First-principles data

## Sr<sub>2</sub>PdRhO<sub>6</sub> (#12)
r²SCAN results
electron mass (at 12° from [10−1]): 7.5 m_e
electron mass (along b): 9.4 m_e
electron mass (at 22° from [101]): 12 m_e

## Na<sub>2</sub>Sc<sub>2</sub>VO<sub>6</sub> (#12)
r2SCAN+U results
site moments (V): 0.79 μB

## LaAg<sub>8</sub>Sn<sub>3</sub> (#156)
r²SCAN results
field gradient Vzz (La): -2.28 ×10²¹ V/m²
field gradient's asymmetry (La): 0.00
quadrupole coupling size (La): 11.4 MHz
highest NQR line (La): 2.44 MHz

## C18H33N3O5 (P1)
r2SCAN+rVV10 results
volume: 8.4 Å³ per atom

## La<sub>5</sub>Y<sub>11</sub>O<sub>24</sub> (#1)
r²SCAN results
mean electron mass: 0.66 electron masses

## Ni4Zn3Ga2 (C2/m)
r²SCAN results
permittivity at 633 nm (ε1): -4.0
permittivity at 633 nm (ε2): 12

## MnGe<sub>4</sub>Se<sub>5</sub> (#79)
r²SCAN results
net moment: 0.00 μB per atom

## C7H6AgN5 (P21/c)
r2SCAN+rVV10 results
mean Bader basin volume (Ag): 22.8 Å³
mean Bader basin volume (C): 9.8 Å³
mean Bader basin volume (N): 12.5 Å³
mean Bader basin volume (H): 5.3 Å³